At the r2SCAN+rVV10 level, the etch step (*N)2SiF2 + FNO(g) → (*N)SiF3 + *N(NO) (FNO breaking the Si-N back bond; once the site has reacted with 1 HF; the site also has a dative bond to *NH2) on β-Si3N4(0001) with 6.0 NH2 and 6.0 NH per nm² (1.50 nm² cell) (remark: not checked against measurements) shows an E_ads of the reactant prior to reaction (more negative = stronger binding) of -0.48 eV and a reaction energy from the separated reactants to the product of -0.83 eV.
According to RPBE//r2SCAN+rVV10, the etch step (*Si)2(*SiH)Si(CH3) + HCl(g) → (*Si)2SiCl(CH3) + *SiH2 (HCl breaking the Si-Si dimer bond) on Si(100)-(2×1):H with one H per dimer atom (1.18 nm² cell) (remark: not checked against measurements) has an E_ads = E(surface + reactant) − E(surface) − E(reactant) of 0.06 eV and a reaction energy from separated reactants to product of 0.08 eV.
According to HSE06-D3(BJ)//r2SCAN+rVV10 with a CCSD(T) cluster correction, the etch step (*NH)2(*O)SiF + H2O(g) → (*NH)2SiF(OH) + *OH (H2O breaking the Si-O back bond; NH in place of two of the site's O neighbours) on α-cristobalite SiO2(101) with 4.9 single silanols per nm² (1.63 nm² cell) (remark: not checked against measurements) has an E_ads = E(surface + reactant) − E(surface) − E(reactant) of -0.65 eV and a reaction energy from separated reactants to product of 0.29 eV.
According to HSE06-D3(BJ)//r2SCAN+rVV10, the etch step CCl4(g) → CCl3 (near the surface, with no covalent bond to it) + Cl (on 1 Ti), where the CCl3 is held as a cation (CCl4 breaking its C-Cl bond) on bare anatase TiO2(101) (1.16 nm² cell) (remark: not checked against measurements) has an E_ads of the reactant prior to reaction (more negative = stronger binding) of -0.68 eV and a reaction energy from the separated reactants to the product of 0.60 eV.